Calculated properties

When Ag3Cu3Sn2 (space group Pm) (+1% uniaxial strain along [100]) is calculated with PBE, the calculated band gap is 0.00 eV.